Simulation summary

harmonic transition-state theory on r²SCAN+rVV10//rev-vdW-DF2 run on the reaction Ru(C6H6)(chd)* → Ru(cyclo[CH2CHCHCHCHCH])(C6H6)* + H* on Ru(10-15) precovered with 5.9 NH per nm², 1.69 nm² cell, chd: 1,3-cyclohexadiene (remark: the same calculation in rev-vdW-DF2 missed its lab check on clean surfaces' barriers; the layer rearranges into a higher form than its reference, and a lower one may exist; the barrier may be far too high, as the path may not begin at the reactant's lowest pose; the search may have missed a lower arrangement of the layer; DFT didn't follow the whole path; may be too fast, as any rise to the separated fragments isn't counted) finished: 200 °C forward rate constant, log10(k/s⁻¹) = 3.7, 300 °C forward rate constant, log10(k/s⁻¹) = 5.2, 400 °C forward rate constant, log10(k/s⁻¹) = 6.3
harmonic transition-state theory on RPBE//rev-vdW-DF2 run on ALD surface step MoO₂Br₂* + Al* → MoO₂Br* + AlBr* on Mo(321) with 5.4 nm⁻² of preadsorbed Al, periodic surface cell of 1.11 square nanometres (remark: it may split as it lands; may be too fast, as any rise to the separated fragments isn't counted) finished: log10 of the forward rate constant in site⁻¹ s⁻¹ at 200 °C and unit coverages = 9.7, log10 of the forward rate constant in site⁻¹ s⁻¹ at 300 °C and unit coverages = 10.2, log10 of the forward rate constant in site⁻¹ s⁻¹ at 400 °C and unit coverages = 10.6
harmonic transition-state theory on r²SCAN+rVV10//rev-vdW-DF2 run on bond scission of adsorbed C₂H₄ that gives CH₂CH* and H* on rhodium (100) (remark: the same calculation in rev-vdW-DF2 missed its lab check on barriers) finished: 200 °C forward rate constant, log10(k/s⁻¹) = 10.9, 300 °C forward rate constant, log10(k/s⁻¹) = 11.2, 400 °C forward rate constant, log10(k/s⁻¹) = 11.4, log₁₀(k_−1/s⁻¹), reverse step, per site with θ = 1 for each reacting adsorbate, T = 300 °C = 7.4, reactive sticking coefficient at 300 °C (log10) = 0.0
harmonic transition-state theory on r²SCAN+rVV10//rev-vdW-DF2 run on reaction Ir(MeCp)(cod)* → Ir(MeCp)* + cod* on Ir(111) precovered with 0.6 (MeCp) per nm², 1.61 nm² cell, cod: 1,5-cyclooctadiene (remark: the same calculation in rev-vdW-DF2 missed its lab check on clean surfaces' barriers; DFT didn't follow the whole path; may be too fast, as any rise to the separated fragments isn't counted) finished: 200 °C forward rate constant, log10(k/s⁻¹) = -5.3, 300 °C forward rate constant, log10(k/s⁻¹) = -2.1, 400 °C forward rate constant, log10(k/s⁻¹) = 0.2, base-10 logarithm of the reaction probability per incident gas molecule at 300 °C, if not blocked by the layer = -7.0